Computed values

* Ca1 Cr2 Ge2 O8 (P-3c1): r2SCAN magnetization M 0.00 μ_B/atom
* Mn3 N1 Rh1 (Pm-3m), 6 GPa: PBE lowest Γ-point phonon frequency excluding acoustic modes (imaginary reported as negative) -105.5 1/cm
* Co4 Fe7 Ni3 (P4/mmm), under uniaxial strain of -2.25% in the [001] direction: CHGNet 0.3.0 (machine-learned potential) mean atomic volume 11.3 A^3/atom
* KLiVF6 (F-43m): PBEsol mean atomic volume 13.3 A^3/atom